Computed values

- orthorhombic tin(II) bromide iodide (SnIBr) (space group No. 62): r²SCAN+rVV10 density 4.84 g/cm³, energy above competing phases 36 meV/atom, cohesive energy 2.79 eV/atom